Calculated properties

- In12 Mg1 Sn3 (P4/mmm, tetragonal), neutral Sn vacancy (site 1 of 2), 32-atom host supercell, chemical potentials taken from the elemental phases: r2SCAN (remark: doubtful: it includes the strain energy of another functional's geometry) formation energy 0.0 eV